{"compound": "rock-salt ScS", "space_group": "Fm-3m", "system": "neutral C interstitial, 32-atom cell", "method": "PBE", "density of states within about 0.4 eV of the Fermi level [states/eV per atom]": 0.487}
{"compound": "MoW2N3", "space_group": "P3m1", "system": "In(Mo) defect (site 2 of 2), site fraction 1/8", "method": "PBE", "density of states within about 0.4 eV of the Fermi level [states/eV per atom]": 0.639}
{"compound": "MoN (molybdenum mononitride)", "space_group": "P6_3/mmc", "system": "Nb(Mo) defect (site 2 of 2), site fraction 1/16", "method": "PBE", "density of states within about 0.4 eV of the Fermi level [states/eV per atom]": 0.430}
{"compound": "Pb2Si3Ge5", "space_group": "I-4m2", "system": "P(Ge) defect (site 1 of 3), doped with 10% phosphorus", "method": "r2SCAN", "density of states within about 0.4 eV of the Fermi level [states/eV per atom]": 0.180}
{"compound": "HfAl3 (hafnium trialuminide)", "space_group": "C2/m", "system": "Al(Hf)^× defect, calculated in a cell of 32 atoms", "method": "r2SCAN", "density of states within about 0.4 eV of the Fermi level [states/eV per atom]": 0.288}
{"compound": "W2NbC2N", "space_group": "P3m1", "system": "N(i)^× defect, calculated in a cell of 24 atoms", "method": "LDA", "density of states within about 0.4 eV of the Fermi level [states/eV per atom]": 0.165}
{"compound": "Ni2CoRuSi8", "space_group": "P2/m", "method": "LDA", "density of states within about 0.4 eV of the Fermi level [states/eV per atom]": 0.285}
{"compound": "CdHg2Pr", "space_group": "Fm-3m", "method": "PBEsol", "remark": "not the ground state", "density of states within about 0.4 eV of the Fermi level [states/eV per atom]": 1.859, "spin polarisation near the Fermi level [%]": 77.94, "largest spin moment on one atom [μB]": 2.036}
{"compound": "Pt6NiCoSi8", "space_group": "Cm", "method": "revTPSS", "density of states within about 0.4 eV of the Fermi level [states/eV per atom]": 0.262}
{"compound": "CuSrSb", "space_group": "P6_3/mmc", "method": "r2SCAN", "remark": "doubtful", "density of states within about 0.4 eV of the Fermi level [states/eV per atom]": 0.088}
{"compound": "ZrTe2 (zirconium ditelluride)", "space_group": "P-3m1", "system": "Zr(i)^× defect, +1% biaxial strain in the (0001) plane, 27-atom supercell", "method": "PBE+D3(BJ)", "density of states within about 0.4 eV of the Fermi level [states/eV per atom]": 0.409}
{"compound": "NbWSe2Te2", "space_group": "P-6m2", "method": "optB88-vdW", "remark": "doubtful", "density of states within about 0.4 eV of the Fermi level [states/eV per atom]": 0.495}